InAl2N3 in P3m1, #156, neutral N monovacancy (site 3 of 6), calculated in a cell of 36 atoms by DFT-PBEsol => net spin magnetic moment per cell 0.993 μ_B, largest local magnetic moment (spin contribution) 0.061 μ_B
Cu2InAlO4 in P-3m1, (10-10) surface, 8.1 Å film by PBE+U+D3(BJ) => CBM depth below vacuum 4.57 eV